{"formula": "cubic Sr3SnSeS3", "sg": "Pm-3m", "xc": "HSE06", "calculated smallest valence-to-conduction band separation at the same k-point [eV]": 1.04, "calculated band gap with SOC [eV]": 0.71}
{"formula": "Sc3Ga5O12", "sg": "P21/m", "xc": "HSE06", "calculated smallest valence-to-conduction band separation at the same k-point [eV]": 4.75, "calculated band gap with SOC [eV]": 4.75, "density ρ [g/cm3]": 4.89, "formation energy with respect to competing phases [meV per atom]": 4}